Computed values

crystal	space group	system	theory	result
ScLiO2	I4_1/amd	holes	r²SCAN + spin-orbit coupling	thermopower at 900 K for a doping level of 1e+18 cm⁻³ 873 μV/K; thermopower at 900 K for a doping level of 1e+19 cm⁻³ 675 μV/K; thermopower at 900 K for a doping level of 1e+20 cm⁻³ 476 μV/K; thermopower at 900 K for a doping level of 1e+21 cm⁻³ 281 μV/K
wurtzite-derived MoZn3N4	-	-	r2SCAN meta-GGA	calculated energy gap of the non-polar reference 1.22 eV
Cr2BaS4	Pmmn	at 600 K	r2SCAN meta-GGA	median group velocity vg of the heat carriers in the direction of maximum thermal conductivity 2.3 km/s; median lifetime of heat-carrying phonons along the direction of highest thermal conductivity 3.8 ps
CaGe2O5	P-1	-	r2SCAN meta-GGA	average self-force constant of Ca 134 N/m; average self-force constant of Ge 502 N/m; average self-force constant of O 266 N/m
Ga3ZnON3	P1	-	r²SCAN + spin-orbit coupling	intrinsic electron or hole concentration at 900 K 1.8e+15 cm^-3
SnBiBS4	P2_1	electrons	r²SCAN + spin-orbit coupling	thermopower at 600 K for a doping level of 1e+18 cm⁻³ -742 μV/K; thermopower at 600 K for a doping level of 1e+19 cm⁻³ -543 μV/K; thermopower at 600 K for a doping level of 1e+20 cm⁻³ -346 μV/K; thermopower at 600 K for a doping level of 1e+21 cm⁻³ -155 μV/K
AuK3Ge4	Pmmn	-	r2SCAN meta-GGA	ωLO,max 264 cm-1
TlV3O6(SeO3)2	P63	-	r2SCAN meta-GGA	static εr 14
NiCu2Ba2F12	P-1	at 300 K	r²SCAN+U	median mean free path (MFP) of heat-conducting phonons 16 nm; median phonon group velocity (heat-carrying modes) 2.2 km/s; median τph (heat carriers) 6.2 ps
Mo2AgLaO8	I-4	-	r2SCAN meta-GGA	stiffness matrix element C16 11.0 GPa
AlPtZr	P-62m	-	r2SCAN meta-GGA	pressure derivative of the highest mode frequency 4.6 cm-1/GPa; Gruneisen parameter of the highest phonon mode 2.21; minimum mode Grüneisen parameter for frequencies at or above 50 cm-1 1.2; K0 165 GPa
ZrS2	R-3m	electrons	HSE06 + spin-orbit coupling	thermopower at 600 K for a doping level of 1e+18 cm⁻³ -630 μV/K; thermopower at 600 K for a doping level of 1e+19 cm⁻³ -432 μV/K; thermopower at 600 K for a doping level of 1e+20 cm⁻³ -240 μV/K; thermopower at 600 K for a doping level of 1e+21 cm⁻³ -88 μV/K
Ca5GeBr12	C2/m	-	r²SCAN+rVV10	u_rms(Ca) along a at 298 K 0.124 Å; b-axis RMS displacement of Ca at 298 K 0.124 Å; rms displacement of Ca along c at 298 K 0.195 Å; u_rms(Ge) along a at 298 K 0.131 Å; b-axis RMS displacement of Ge at 298 K 0.132 Å; rms displacement of Ge along c at 298 K 0.172 Å
ferroelectric LiTaO3	R3c	-	r2SCAN meta-GGA	average frequency weighted by the Li partial VDOS 336 cm-1; average frequency weighted by the Ta partial VDOS 178 cm-1; average frequency weighted by the O partial VDOS 451 cm-1
ZnMnO(PO4)	C2/c	-	r²SCAN+U and HSE06	static εr 12
Cs2Al2O9P2	P-1	-	r2SCAN meta-GGA	ωLO,max 1239 cm-1